Computed values

Crystal, Symmetry, Case, Theory, ΔHf [eV/atom]
DyCo0.5Ru0.5Si, "Pnma, No. 62", random substitutional alloy, r2SCAN meta-GGA, -0.79
Ca4ZrN4, "P-1, No. 2", -, r2SCAN meta-GGA, -1.32